Q: What does rev-vdW-DF2 give for Al(C2H5)Cl adsorbed on Al/Cu-terminated η2-CuAl(001) (axes b < c < a)?
A: The Al–Cl bond distance in the adsorbate is 2.33 Å.